DD-r²SCANH predicts that a neutral tin vacancy defect (VSn) in SrSnGeO5 [C2/c] (supercell of 32 atoms) has a calculated gap between filled and empty levels of 2.816 eV, a net spin moment of the cell of 4 μB and a largest spin moment on one atom of 1.114 μB.